vanadium tungsten silicide V12WSi3 (Pmmm) | DFT-r2SCAN | N(E_F) with SOC: 0.94 per eV per atom | E_coh (SOC): 5.20 eV atom⁻¹
lanthanum iridium germanide LaIr4Ge6 (I-42m) | DFT-r2SCAN | bulk elastic modulus: 162 GPa
barium platinum copper silicide Ba2Pt3CuSi4 (P-4m2) | DFT-r2SCAN | L* value: 79 | CIELAB red-green coordinate a*: -2 | CIE b*: 12 | chroma C*: 13
Ba-Pd-Pt-Ga compound Ba2Pd3PtGa4 (P-4m2) | DFT-r2SCAN | Fermi-level DOS projected onto Ba 5d orbitals (per eV per Ba atom): 0.52 | Fermi-level DOS projected onto Pd 4d orbitals (per eV per Pd atom): 0.24 | Fermi-level DOS projected onto Pt 5d orbitals (per eV per Pt atom): 0.37 | Fermi-level DOS projected onto Ga 4s orbitals (per eV per Ga atom): 0.068 | Fermi-level DOS projected onto Ga 4p orbitals (per eV per Ga atom): 0.60
La-In-Ga compound LaIn2Ga2 (I4/mmm) | DFT-r2SCAN | L* value: 81 | CIELAB red-green coordinate a*: 0.00 | CIE b*: -4 | chroma C*: 4
Ba-Co-Ir compound Ba2CoIr (R3m) | r2SCAN+rVV10 | d_NN(Co–Ir): 2.44 angstrom | d_NN(Ba–Co): 3.26 angstrom | d_NN(Ba–Ir): 3.26 angstrom
Mg-Ga compound Mg2Ga7 (P-31m) | DFT-r2SCAN | Im ε_inter at ħω = 3 eV: 12 | Im ε_inter at ħω = 5 eV: 1.9
ordered LaNi2Sb1.5As0.5 (P-4m2) | DFT-r2SCAN | enthalpy of formation: -0.78 eV atom⁻¹
cesium osmium oxide Cs2OsO4 (Cmcm) | r2SCAN+rVV10 | d_NN(Os–O): 1.78 angstrom | d_NN(Cs–O): 3.00 angstrom
Y-Cu-Sn compound Y3CuSn3 (C2/m) | DFT-r2SCAN | number of electrons in occupied 4d states per Y atom: 2.1 | barycentre of the filled part of the Y 4d band referenced to the Fermi energy: -2.01 eV | number of electrons in occupied 3d states per Cu atom: 9.7 | barycentre of the filled part of the Cu 3d band referenced to the Fermi energy: -3.40 eV | number of electrons in occupied 5s states per Sn atom: 1.4 | barycentre of the filled part of the Sn 5s band referenced to the Fermi energy: -7.80 eV
AgMn(PO4)2 (C2/m) | r2SCAN+U (remark: elastically unstable) | C11: 150 GPa | C12: 69.9 GPa | C13: 40.4 GPa | C22: 259 GPa | C23: 66.3 GPa | C33: 121 GPa
La-Pd-Cu compound La2PdCu3 (Pmm2) | DFT-r2SCAN | volume-normalised absorption cross-section of a small spherical particle in water over 400–700 nm: 21 μm²/μm³ | volume-normalised absorption cross-section of a small spherical particle in water over 700–1350 nm: 5.2 μm²/μm³
C15H13FN2O3 (P-1) | r2SCAN+rVV10 | enthalpy of formation: -0.26 eV atom⁻¹
Mg-Au-Sn compound Mg5Au6Sn (Cmmm) | DFT-r2SCAN | average interband contribution to Im(ε) in the 800–2500 nm range: 64
BaMgBe2(BO3)2F2 (P-3c1) | DFT-r2SCAN | number of electrons in occupied 2p states per F atom: 5.7 | band center ε_2p − E_VBM of occupied F states: -3.22 eV
Y-Co-Zn compound Y3Co2Zn4 (C2/m) | DFT-r2SCAN | mean atoms-in-molecules (AIM) basin volume for Y: 16.1 Å³ | mean atoms-in-molecules (AIM) basin volume for Co: 20.9 Å³ | mean atoms-in-molecules (AIM) basin volume for Zn: 20.8 Å³
barium scandium molybdenum oxide Ba2ScMoO6 (I4/mmm) | r2SCAN+U | bulk elastic modulus: 158 GPa
TiFe3Si2 (P-3m1) | DFT-HSE06 | calculated E_gap: 1.23 eV
lithium copper cobalt fluoride Li2CuCoF6 (P21/c) | r2SCAN+U | principal component of the electric field gradient at the lithium site: -0.11 ×10²¹ V/m² | η_Q(Li): 0.73 | Li quadrupolar coupling magnitude: 0.106 MHz | highest NQR transition frequency for Li: 0.058 MHz | principal component of the electric field gradient at the copper site: -19.9 ×10²¹ V/m² | η_Q(Cu): 0.17
bismuth scandium sulfide BiScS2 (C2/c) | r2SCAN+rVV10 | Im ε_inter at ħω = 3 eV: 11 | Im ε_inter at ħω = 5 eV: 6.8
Ba4Fe4O11 (P1) | r2SCAN+U | enthalpy of formation: -2.27 eV atom⁻¹
Ag-Zn compound Ag4Zn (C2/m) | DFT-r2SCAN | volume-normalised absorption cross-section of a small spherical particle in water over 400–700 nm: 35 μm²/μm³ | volume-normalised absorption cross-section of a small spherical particle in water over 700–1350 nm: 0.77 μm²/μm³
calcium palladium germanide CaPd3Ge2 (P6/mmm) | DFT-r2SCAN | enthalpy of formation: -0.66 eV atom⁻¹
iron cobalt gallium silicide FeCoGaSi (F-43m) | DFT-r2SCAN | real relative permittivity (n² − k²) at 633 nm: 1.9 | imaginary part of the dielectric constant at a wavelength of 633 nm: 20
Sr-Mg-Cu-Sn compound Sr2MgCu3Sn4 (P-4m2) | DFT-r2SCAN | mean atoms-in-molecules (AIM) basin volume for Sr: 19.9 Å³ | mean atoms-in-molecules (AIM) basin volume for Mg: 7.2 Å³ | mean atoms-in-molecules (AIM) basin volume for Cu: 19.6 Å³ | mean atoms-in-molecules (AIM) basin volume for Sn: 31.8 Å³
Ir-Cu-Ga compound IrCuGa4 (I41/amd) | DFT-r2SCAN | mean atoms-in-molecules (AIM) basin volume for Ir: 23.2 Å³ | mean atoms-in-molecules (AIM) basin volume for Cu: 15.3 Å³ | mean atoms-in-molecules (AIM) basin volume for Ga: 15.1 Å³
Co2(TeO3)Br2 (Pccn) | r2SCAN+U+rVV10 | magnitude of the spin contribution to the cobalt magnetic moment in the presence of SOC: 2.51 μ_B
barium copper ruthenium fluoride BaCuRuF7 (Cc) | DFT-r2SCAN | V/N: 13.4 Å³/atom
SrAu4Sn6 (I-42m) | DFT-r2SCAN | L* value: 86 | CIELAB red-green coordinate a*: 0.00 | CIE b*: 2 | chroma C*: 2
Co2ZnSi (P4/mmm) | DFT-r2SCAN | shear elastic modulus: 107 GPa | elastic modulus: 273 GPa | lateral contraction ratio ν: 0.27 | ρ_calc: 8.05 g/cm³ | bulk modulus (K): 194 GPa | universal anisotropy factor A_U: 0.59
manganese scandium indium fluoride MnScInF6 (P312) | r2SCAN+U | mean atoms-in-molecules (AIM) basin volume for Mn: 10.4 Å³ | mean atoms-in-molecules (AIM) basin volume for Sc: 8.2 Å³ | mean atoms-in-molecules (AIM) basin volume for In: 30.8 Å³ | mean atoms-in-molecules (AIM) basin volume for F: 17.1 Å³
Sr-Au-In compound Sr3Au2In9 (Immm) | DFT-r2SCAN | volume-normalised absorption cross-section of a small spherical particle in water over 400–700 nm: 13 μm²/μm³ | volume-normalised absorption cross-section of a small spherical particle in water over 700–1350 nm: 3.9 μm²/μm³